With CCSD(T) with a fixed core hole on r2SCAN+rVV10 geometries, we obtain for an Al atom (bonded to Cl) of gaseous aluminium monochloride (AlCl) (isolated molecule) (remark: its lab check passed, but lacked some of these elements) a core-level Al 2p3/2 binding-energy shift (relative to Al bonded to 3 Cl in gaseous AlCl3) of -0.98 eV. With r2SCAN ΔSCF on r2SCAN+rVV10 geometries, we obtain for an Al atom (in C4H10AlO; bonded to O and C, and to 3 O of the surface) of the adsorbed product of the step O-H* + AlMe2(OiPr) → O-AlMe(OiPr)* + CH4 on chlorinated α-Al2O3(0001), with 5.1 terminal Cl and 5.1 bridging OH per nm² (coverage 0.73 per nm²) (remark: its lab check passed, but had no case like this; the product may have lower forms) a core-level Al 2p3/2 binding-energy shift (relative to the substrate's own line) of -0.12 eV, an initial-state part of the Al 2p3/2 shift (relative to the substrate's own line) of -0.19 eV and a final-state (screening) part of the Al 2p3/2 shift (relative to the substrate's own line) of 0.07 eV.